DFT results

| Formula | Space group | Case | Functional | Remark | Result |
|---|---|---|---|---|---|
| α-cristobalite SiO2(101) with 4.9 OCH3 per nm² | - | surface O atom (bonded to H and Si; donating an H bond to N; 1.2 Å below the adsorbate-free surface's top heavy atom) beside reacted NH3 (split into CH5N (with CH3 from the slab, with no bond to the surface) and H (on O)), coverage 0.61 per nm² | r2SCAN+rVV10 | other products may be lower | d_O-H 1.03 Å; d_O-Si 1.60 Å; H···A contact length of the donated hydrogen bond (A = N) 1.61 Å |
| amorphous In-Ga oxide (In:Ga = 3:1) | - | In atom (bonded to 6 O at 2.03 to 2.33 Å), defect-free, quenched sample 8 | HSE06 on r2SCAN geometries | such values missed their lab check, which had only other elements; a learned potential made the glass | ¹¹⁵In quadrupolar coupling constant C_Q 193 MHz |
| interstitial O near the interface of Hf₀.₅Zr₀.₅O₂/SiO₂ on Si(001) | - | 0.7 Å into the amorphous SiO2 from interface 2, the first interface of SiO2 with Hf0.5Zr0.5O2, bonded to 1 Hf + 2 Zr at charge 0, bonded to 1 Hf + 2 Si at charge -2 | TASK | one site in one model; the defect moves or rebonds away from this site; its depth differs with its charge; the same calculation in HSE06 missed its lab check | effective correlation energy U_eff at charge state -1 -4.15 eV |
| reaction HCOOH* → HCO* + OH* on Ru(101̄5) precovered with 1.8 (EtCp) per nm² | - | 1.69 nm² cell | RPBE//rev-vdW-DF2 | the clean surface's cell may differ in width | transition-state energy relative to that on the clean surface, both referenced to the gas phase 0.32 eV |
| originally bare (11̄02) face of alpha-Al₂O₃ after uptake of 8.2 HF molecules per square nanometer | - | 1.22 nm² cell | r2SCAN+rVV10 | - | average Bader charge on added H atoms coordinated to 1 O 0.66 e; mean H-O bond length for added H bonded to 1 O 0.984 Å |
| clean β-Ga₂O₃(010) surface | - | surface Ga atom (bonded to 5 O; 1.7 Å below the adsorbate-free surface's top heavy atom) beside reacted AlCl3 (split into AlCl2 (on Ga and O) and Cl (on Ga)), coverage 0.73 per nm² | r2SCAN ΔSCF on r2SCAN+rVV10 geometries | its lab check passed, but had no case like this; the surface is metastable, as it has a lower form; other products may be lower | Ga 2p3/2 binding energy shift relative to the substrate peak 0.58 eV; Ga 2p3/2 initial-state shift vs. the substrate line 0.60 eV; Ga 2p3/2 final-state shift vs. the substrate line -0.02 eV |
| Ir2Si-terminated MnP-type IrSi(101) / 7.3 O atoms per nm² / Ir2Si-terminated MnP-type IrSi(101) junction | - | listed from the bottom up, close-packed rows parallel, the two leads aligned | DFT-PBEsol | the same calculation in r2SCAN missed its lab check; an idealized interface; a lower structure may exist | work of separation at the weakest cut 3.18 J/m^2 |
| nucleophilic cleavage of the Si–O bond in Si(OH)₃-OH by aqueous F⁻ | - | 4 further explicit waters, etchant at 1 mol/L, associative path | LC-ωPBE-D3(BJ)/SMD//B3LYP-D4 | this method missed its lab check; the change with temperature is unreliable | log10 of the Eyring rate constant per bond (s⁻¹) at 80 °C and 1 M etchant -0.8 |
| hexagonal La₂O₃ | - | lanthanum-site bismuth, charge +1, spin 1/2, about C3v symmetry, nucleus: La with 7 O at 2.37 to 2.77 Å, 4.67 Å from the atom with the most spin, mean of 3 alike | r2SCAN on HSE06 geometries | this charge is never the stable one; the isotropic part lacks core polarization | ¹³⁹La isotropic hyperfine coupling constant 13.1 MHz; anisotropic ¹³⁹La hyperfine coupling constant b (A∥ = a + 2b) 0.73 MHz |
| SrNbO₃(001)/wz-GaN(0001)/SrNbO₃(001) heterostructure in short circuit with SrO electrode termination at both interfaces | - | 8 cation planes thick, cubic perovskite SrNbO3 strained to fit the film, abrupt single-domain model, planes counted from the interface that the polarization points away from | r2SCAN+rVV10 | not checked against measurements; an electrode reconstructed | out-of-plane polar cation–anion displacement δz in cation plane 1 0.67 Å; out-of-plane polar cation–anion displacement δz in cation plane 2 0.59 Å; out-of-plane polar cation–anion displacement δz in cation plane 3 0.59 Å; out-of-plane polar cation–anion displacement δz in cation plane 4 0.60 Å; out-of-plane polar cation–anion displacement δz in cation plane 5 0.59 Å; out-of-plane polar cation–anion displacement δz in cation plane 6 0.59 Å |
| Zn_Nb substitutional defect in amorphous Ni₆₀Nb₄₀ | - | mean over sites | DFT-r2SCAN | not checked against measurements; a learned potential made the glass; only 2 sites gave a value | site-substitution energy against elemental bulk Zn and Nb 0.23 eV |
| the aqueous equilibrium [Ga(H2O)6]³⁺ + C6H6NO6³⁻ ⇌ [Ga(C6H6NO6)(H2O)2] + 4 H2O | - | ligand, in any protonation state: nitrilotriacetate | PBE0-D3(BJ)/SMD//B3LYP-D4 with 12 explicit outer waters | the same calculation in ωB97M-V/SMD missed its lab check; the method's mean absolute error on like measurements is 3.3 log units | log10 of the complex formation constant at 25 °C 28.5 |
| CF₄ adsorbed on GaN(0001) with OH on 3/4 of the top Ga atoms and H₂O on the remaining 1/4 | - | coverage 0.95 per nm², intact | HSE06-D3//r2SCAN+rVV10 | not checked against measurements; the slab has an unscreened polarization field; the surface is metastable, as it has a lower form | E_slab+ads − E_slab − E_ads,free -0.14 eV |
| V on Pd's site in amorphous Pd80Si20 | - | mean over sites | RPBE on r2SCAN geometries | not checked against measurements; a learned potential made the glass | site-substitution energy against elemental bulk V and Pd 0.40 eV |
| Si2N2O | Cmc21 | F on O's site next to P on Si's site, charge 0, C1 symmetry, atom: the defect's F, with 1 Si as neighbours | DFT-r2SCAN | - | Einstein wavenumber ν̃_E in the stiffest direction with the remaining atoms held fixed 716 cm⁻¹; Einstein-oscillator wavenumber ν̃_E for one atom vibrating along its second-stiffest axis in an otherwise rigid lattice 227 cm⁻¹; ν̃_E (softest axis, all other atoms fixed) 202 cm⁻¹ |
| unsupported (010) nanosheet comprising 6 cationic layers of orthorhombic Pca21-ZrO₂ | - | polar axis c, with 2 NH3 taken up on each face per 27 Å² cell | r2SCAN+rVV10 | not checked against measurements | surface formation energy (mean of both faces, relative to the crystal and free NH3 at 0 K) 0.47 J/m^2; total energy referenced to the bulk monoclinic (P21/c) crystal and isolated NH₃ molecules at T = 0 K 165.1 meV per cation |